We ran r2SCAN and r2SCAN+rVV10 on orthorhombic Sr2BiGaS5 (Cmc21) and found that its highest polar longitudinal frequency is 393 cm-1.
We ran r2SCAN on CaIn2ZrO6 (R3) and found that its highest polar longitudinal frequency is 650 cm-1.
When ZrCoBi (F-43m) is calculated with r2SCAN, the highest polar longitudinal frequency is 267 cm-1.
We ran r2SCAN on Ruddlesden–Popper Ba3Zr2O7 and found that its highest polar longitudinal frequency is 678 cm-1.
We ran r2SCAN on rhombohedral AgHg3SbO6 (R-3c) and found that its highest polar longitudinal frequency is 661 cm-1.
When Dy2CuGe4O12 (P-1) is calculated with r2SCAN and HSE06, the highest polar longitudinal frequency is 905 cm-1.
We ran r2SCAN on monoclinic AgPO4 (C2/c) and found that its highest polar longitudinal frequency is 1095 cm-1.
We ran r2SCAN and r2SCAN+rVV10 on monoclinic Sr3Si2P4 (C2/c) and found that its highest polar longitudinal frequency is 507 cm-1.
When Dion–Jacobson layered perovskite CsLaNb2O7 is calculated with r2SCAN, the highest polar longitudinal frequency is 926 cm-1.
When Gd2S3-type Y2O3 (Pnma) is calculated with r2SCAN, the highest polar longitudinal frequency is 637 cm-1.
We ran r2SCAN and r2SCAN+rVV10 on monoclinic In2GaAlTe4 (C2) and found that its highest polar longitudinal frequency is 326 cm-1.
When Th2N2S (P-3m1) is calculated with r2SCAN, the highest polar longitudinal frequency is 609 cm-1.